formula; symmetry; theory; result
Zr2Fe8Si3Ge; Amm2; PBEsol; average distance between Ge and its 6 nearest neighbours 2.358 Å
PbSn4Ge3Se2Te6; Pm, No. 6; PBEsol; "average distance between Ge and its 6 nearest neighbours 2.991 Å; average distance between Pb and its 6 nearest neighbours 3.103 Å"
NiPdRu2SiGe3; Cm, No. 8; r2SCAN; "average distance between Ge and its 6 nearest neighbours 2.502 Å; average distance between Si and its 6 nearest neighbours 2.465 Å"
Co2SiGe; Cm; r2SCAN; "average distance between Ge and its 6 nearest neighbours 2.380 Å; average distance between Si and its 6 nearest neighbours 2.362 Å"
Sn3GeS4Se2Te2; Cm, No. 8; r2SCAN+D3(BJ); "average distance between Ge and its 6 nearest neighbours 2.791 Å; average distance between Sn and its 6 nearest neighbours 2.695 Å"
Ni2Pd2Ru4Si7Ge; Cm, No. 8; r2SCAN; "average distance between Ge and its 6 nearest neighbours 2.489 Å; average distance between Si and its 6 nearest neighbours 2.445 Å"
Sc6SiGe2Br6; C2/m, No. 12; r2SCAN+D3(BJ); "average distance between Ge and its 6 nearest neighbours 2.690 Å; average distance between Si and its 6 nearest neighbours 2.681 Å"
Ti8SiGeC4S2; Imm2, No. 44; r2SCAN; average distance between Ge and its 6 nearest neighbours 2.729 Å
Ba8SiGeBr8; P-1, No. 2; HSE06; average distance between Ge and its 6 nearest neighbours 3.247 Å
SiGe2Sb3Te9; Cm, No. 8; rev-vdW-DF2; "average distance between Ge and its 6 nearest neighbours 2.970 Å; average distance between Si and its 6 nearest neighbours 2.863 Å"